[LAK + Landauer transport] interstitial O at the asymmetric 104° grain boundary (2 -3 5)/(-1 0 -1) in MnP-type NiSi, site ranked 2 of 156 from the most stable by a learned potential, 0.79 solute atoms per nm² (remark: the same calculation in r2SCAN missed its lab check on pure metals' clean boundaries; may depend on the cell's size; may not be converged): added area-specific resistance vs. the undoped boundary = 0.21 fΩ m², resistance–area product (RA) = 2.22 fΩ m², average probability that an electron coming from the (2 -3 5) grain is reflected = 55.4 %, average probability that an electron coming from the (-1 0 -1) grain is reflected = 58.5 %, Landauer conductance per unit area = 0.2562 ×10¹⁵ S/m²
[PBEsol on r2SCAN geometries] Hf [P63/mmc], Co migration by the vacancy mechanism, on Hf's site, paired with a vacancy of Hf (remark: not checked against measurements; a lower path may be missing; may be too low, as another hop didn't converge): migration barrier within the (001) plane = 0.80 eV, highest transition-state energy among the impurity hops, referenced to the ground-state impurity–vacancy complex = 0.80 eV
[r2SCAN with HSE06 band edges] YAG (Y3Al5O12) [Ia-3d], S on O's site (remark: the host's gap may be too narrow): (+2/0) charge transition level above the VBM = 1.89 eV, (+2/0) charge transition level below the CBM = 4.37 eV
[rev-vdW-DF2//r2SCAN+rVV10] TiN(111) ending in a complete oxygen layer at the would-be nitrogen sites, with every third O atom bonded to H, reaction O-H* + MoO2Cl2 → O-MoOCl2(OH)*, A = 0.93 nm² per cell (remark: r2SCAN+rVV10 missed its lab check on barriers; crowded by its periodic images; the adsorbed molecule is an ion): ΔE‡ (from the adsorbed state) = 0.05 eV
[B2GP-PLYP-D3(BJ)//ωB97X-D3(BJ)] gas-phase dissociative electron capture by [InCl3(thf)] producing Cl⁻ and neutral [InCl2(thf)], thf: tetrahydrofuran (remark: not checked against measurements): thermodynamic energy threshold E_thr at 0 K = 0.45 eV
[RPBE//r2SCAN+rVV10] fluorinated rutile TiO2(110), with 5.2 terminal F and 5.2 bridging F per nm², etch step *TiF + *O + HF(g) + HF(g) → *TiF-F + *O-H + HF(g) (HF splitting its H-F bond over TiF and O, with a second HF as the proton's relay), 1.15 nm² cell (remark: not checked against measurements; a better way to the gas may need less; sensitive to the slab's thickness; the surface is metastable, as it has a lower form): effective barrier including desorption, defined as the largest rise from any state to a later state = 1.44 eV
[r2SCAN+rVV10] freestanding ZrO2 membrane with (001) faces and 6 cation layers, derived from the antipolar orthorhombic Pbca polymorph, indexed in a 10.1 × 5.3 × 5.1 Å basis, double-sided H2O adsorption, 2 per side per 53 Å² cell (remark: not checked against measurements): surface excess stress parallel to the cell edge of length 5.26 Å (positive values indicate tension) = 0.51 N/m, τ_⊥ (surface stress normal to the 5.26 Å cell edge, tension positive) = 0.72 N/m, abs. shear surface stress (along the 5.26 Å cell axis) = 0.00 N/m
[r²SCAN] In-Ga-Zn oxide (amorphous, 1:2:1 metal atomic ratio), O atom (neighbours Ga at 1.92 Å (which has 4 O), Zn at 1.99 Å (4 O), Ga at 2.06 Å (3 O), In at 2.39 Å (6 O); 3.6 Å from the defect) at an O vacancy (charge 0; the missing O was bonded to 3 Ga; nearest metals Ga at 1.6 Å, Ga at 1.8 Å, Ga at 2.4 Å, Zn at 2.7 Å and Ga at 3.5 Å) (remark: not checked against measurements; a learned potential made the glass; with the core hole its sign may differ): initial-state contribution to the O 1s binding energy shift from the average over O atoms in the defect-free film = 0.91 eV, initial-state contribution to the O 1s binding energy shift, referenced to the same atom with no defect present = 0.88 eV
[LAK on r2SCAN geometries] amorphous InGaZnO4, O atom (bonded to 2 Ga and 1 Zn; 2.72 Å from the defect) at an O vacancy holding one H (charge -1; as H on metal; the missing O was bonded to 2 Ga and 1 Zn; nearest metals Ga at 1.9 Å, Zn at 2.5 Å, Ga at 2.9 Å, Ga at 3.1 Å and In at 3.6 Å) (remark: such values missed their lab check; a learned potential made the glass; metals trap two of the electrons, and in HSE06 such forms are almost never as stable as charge +1; includes a lasting rearrangement of the glass): nuclear quadrupole coupling constant C_Q of ¹⁷O = 5.68 MHz
[rev-vdW-DF2] CH3CH2CH2CH2 adsorbate on Rh(211): net atoms-in-molecules (AIM) charge of the adsorbate = -0.15 e, work function shift on adsorption at 1 adsorbate per 1.07 nm² = -0.40 eV, upper end of the adsorbate's harmonic vibrational spectrum = 3002 1/cm
[DFT-LDA] polar orthorhombic (Pca21) Hf0.5Zr0.5O2 with Sc on 12.5% of the cation sites and Nb on 12.5% of the cation sites, zero stress, single Hf12Zr12Sc4Nb4O64 SQS, single domain, axis 1 ∥ long axis, axis 3 ∥ P (fluorite reference) (remark: not checked against measurements): d33 = -2.7 pm/V, d31 = -2.2 pm/V, d32 = -2.4 pm/V, d15 = -2.8 pm/V, d24 = 8.6 pm/V, substrate-clamped piezoelectric response d33,f along c = -4.27 pm/V
[scalar-relativistic Hartree-Fock] isolated neutral Y–Hf diatomic system, lowest-lying state found, unrestricted orbitals (remark: unlike r2SCAN's): number of unpaired electrons (n_α − n_β) at r = 1 Å = 3, number of unpaired electrons (n_α − n_β) at r = 1.4 Å = 5, number of unpaired electrons (n_α − n_β) at r = 1.5 Å = 5, number of unpaired electrons (n_α − n_β) at r = 1.6 Å = 5, number of unpaired electrons (n_α − n_β) at r = 2.2 Å = 3
[r2SCAN+rVV10] hydroxylated m-HfO2(-111) (2.3 terminal OH/nm², 2.3 bridging OH/nm²), reaction OH* + aniline → NHPh* + H2O, A = 1.31 nm² per cell (remark: this method missed its lab check on barriers; a lower path may exist; an unconfirmed saddle): ΔE‡ (from the adsorbed state) = 1.17 eV, saddle-point energy relative to the isolated reactants = -0.52 eV
[PBE0-D3(BJ)] gaseous Ge(triaz)2, triaz: 1,3-diisopropyltriazenido: molecular dipole moment = 0.34 D, HOMO level = -5.92 eV, calculated E_LUMO − E_HOMO = 5.24 eV, ZPE correction to the electronic energy = 1075.7 kJ mol⁻¹, standard entropy S° at 298 K = 682 J/(mol K), harmonic vibrational frequency of the most intense IR band = 3132 1/cm
[r²SCAN] tin-doped o-HfO2 (Pbcn), dopant content 3.12% of cation sites, relaxed lattice parameters and positions (zero stress), one Hf31SnO64 SQS, no configurational averaging (remark: not checked against measurements): smallest of the three pseudocubic lattice parameters = 4.902 Å, intermediate axis length of the pseudocubic unit cell = 5.221 Å, maximum pseudocubic lattice parameter = 5.739 Å
[PBEsol (partly with r2SCAN force constants) + T-matrix and Boltzmann transport] zincblende GaP [F-43m], H replacing P (H_P), zero net charge, vacancy-interstitial-type complex with hydrogen off-center, concentration 1x10^20 cm^-3 (remark: the same calculation in r2SCAN missed its lab check): relative reduction in κ_ph (300 K) = 69 %, increase in inverse thermal conductivity at room temperature = 23 m K/kW
[scalar-relativistic r2SCAN] isolated neutral N–Pb diatomic system, lowest state found, φ defined by V(r) = (Z_1Z_2e²/4πε_0r)φ(r) (remark: not checked against measurements): screening function χ at an internuclear separation of 0.2 Å = 0.219, screening function χ at an internuclear separation of 0.25 Å = 0.170, screening function χ at an internuclear separation of 0.3 Å = 0.133, screening function χ at an internuclear separation of 0.35 Å = 0.105, screening function χ at an internuclear separation of 0.4 Å = 0.0842, screening function χ at an internuclear separation of 0.45 Å = 0.0685
[PBEsol ΔSCF on r2SCAN+rVV10 geometries] (101) surface of α-cristobalite SiO2 with a single-silanol density of 4.9 nm⁻², Ti atom (in C3H11HfO6Ti; bonded to 4 O) of the adsorbed product of the step Hf-O-H* + Ti(OMe)4 → Hf-O-Ti(OMe)3* + MeOH (earlier: HfCl4 binds at O-H and loses Cl as HCl, then H2O replaces the grafted group's Cl with OH, releasing HCl (three times)), 0.61 nm⁻² coverage (remark: not checked against measurements; the product may have lower forms; less sure for a transition metal in a compound): core-level Ti 2p3/2 binding-energy shift (relative to Ti bonded to 4 O in gaseous Ti(OMe)4) = 0.68 eV
[PBEsol on r2SCAN geometries] indium phosphide (InP) [P6_3mc], γ-line for a rigid shift of 1/3[-1-123] on the (11-22) plane, interplanar spacing 1.33 Å at the slip plane (remark: not checked against measurements): γ_usf, relaxed parallel as well as perpendicular to the slip plane = 1455 mJ/m²
[rev-vdW-DF2] CN on CsCl-type RuSi(110) with mixed Ru/Si termination, in-plane cell area 0.97 nm² (remark: the surface itself rearranges): work function Φ at 8.2 nm⁻² = 6.71 eV, average QTAIM (Bader) charge per adsorbate at 8.2 nm⁻² = -0.86 e
[rev-vdW-DF2] cleavage of hydrogen from surface-bound CH3O, with HCHO and H both staying adsorbed, on C54-TiSi2(111) terminated by silicon (remark: not checked against measurements): energy of reaction with all species adsorbed separately = 0.41 eV
[HSE] vacant O site near the interface of orthorhombic-phase Hf0.5Zr0.5O2(100) on amorphous SiO2, 1.8 Å into the amorphous SiO2 from interface 1, total charge 0, reaction: Si-Si + H2O → Si-OH + H-Si (remark: one path at one site in one model; not checked against measurements): barrier for the forward reaction = 2.22 eV, activation energy of the reverse reaction = 1.88 eV, energy of reaction (final minus initial state) = 0.34 eV
[HSE06 (relaxed in HSE06)] self-localized holes in the peroxide configuration (q = +2) in an amorphous Ga-Zn-O network with 1 Ga to every 2 Zn, localized within a few Å of an O site at the valence band maximum, originally coordinated by three Zn at 1.81, 1.89 and 1.89 Å (remark: a learned potential made the glass; not checked against measurements, and a related check on crystals missed; one site in one model; includes a lasting rearrangement of the glass; a lower form of another sort isn't counted): U_eff = -0.95 eV
[ωB97M-V//ωB97X-D3(BJ)] CI⁺ + H + 2e⁻ channel in electron ionization of gaseous CHI (remark: a ground state's spin is unsure): thermodynamic energy threshold E_thr at 0 K = 12.07 eV